[MACE-MPA-0 (machine-learned potential)] CaSc2Zn9 (C2/m): B0 = 70 GPa
[PET-OMat-S (machine-learned potential)] HfN4NbZr2 (P4/mmm): B0 = 252 GPa
[PET-OMAD-S (machine-learned potential)] AlV3Zn3 (P63/m): B0 = 135 GPa
[PET-OMAD-S (machine-learned potential)] Pt5Zn4Zr (P4/mmm): B0 = 180 GPa
[PET-MAD-S 1.6 (machine-learned potential)] La2Os4GaCu3C2 (I4mm): B0 = 149 GPa
[r2SCAN] FrNbF6 (R-3): B0 = 15 GPa
[PET-OMat-S (machine-learned potential)] Nb3Ir5 (Amm2): B0 = 259 GPa
[PBEsol] NiPbTh (F-43m): B0 = 104 GPa
[PBEsol] Na2P2Th (P-3m1): B0 = 50 GPa
[r2SCAN] K2AgSb (Cmcm): B0 = 20 GPa
[MACE-MPA-0 (machine-learned potential)] Y10FeNiTe8 (P4/m): B0 = 55 GPa
[PBEsol] Co2Sc2Zn (Immm): B0 = 124 GPa
[SevenNet-l3i5 (machine-learned potential)] NiSiTa (P-62m): B0 = 202 GPa
[MACE-MPA-0 (machine-learned potential)] FePdSb2Ti2 (I-42d): B0 = 141 GPa
[r2SCAN] ordered Cs2S0.5Te0.25Se0.25 (C2/m): B0 = 13 GPa
[PET-OMat-S (machine-learned potential)] MgYSc4 (P4/mmm): B0 = 46 GPa